DFT results

Ti(OiPr)4 adsorbed on fluorinated α-Al2O3(0001), with 15.3 bridging F per nm² (not dissociated, surface concentration 0.73E14 cm-2) was studied in r2SCAN+rVV10, where its nearest nonbonded approach of adsorbate Ti to surface F equals 3.59 Å and its largest Δr(Ti–O) upon adsorption equals 0.012 Å.